Sr3Pd2Al (P21/c) by DFT-r2SCAN -> plasma frequency ω_p 1.92 eV, root mean square (RMS) electron velocity on the Fermi surface 2.57 ×10⁵ m/s, resistivity–mean free path product (ρλ) 36.9 ×10⁻¹⁶ Ω m², smallest intraband plasma frequency 1.77 eV, ω_p,max 2.14 eV, figure of merit ρλ along the optimal transport axis 30.5 ×10⁻¹⁶ Ω m²